DFT results

According to DFT (r2SCAN), rhombohedral Y₃H₂S₂ (R3̄m) has a calculated band-gap energy of 0.00 eV.